Compound & Symmetry & Case & Method & Substitution energy [eV] \\
\hline
SrBi2ZrO6 & R3, rhombohedral & Sn_Bi center (site 2 of 2), 1 in 8 & MACE-MPA-0 (machine-learned potential) & 0.2 \\